DFT (r2SCAN) predicts that intermetallic Mg$_{3}$IrPd$_{2}$ in Cmmm, No. 65 has a DOS at E$_{F}$ of 0.23 per eV per atom.